Simulation summary

| compound | functional | remark | log10(kf/s⁻¹) at 200 °C | log10(kf/s⁻¹) at 300 °C | log10(kf/s⁻¹) at 400 °C | lg(k_rev/s⁻¹) at 300 °C, site-normalised, unit coverages | log10 γ at 300 °C, γ = reaction probability per gas-surface collision |
|---|---|---|---|---|---|---|---|
| (CH3)2NNH2* dissociation to CH3N(CH2)NH2* + H* at the (110) surface of tungsten | harmonic transition-state theory on r²SCAN+rVV10//rev-vdW-DF2 | the same calculation in rev-vdW-DF2 missed its lab check on barriers | 9.0 | 9.6 | 10.0 | -0.5 | 0.0 |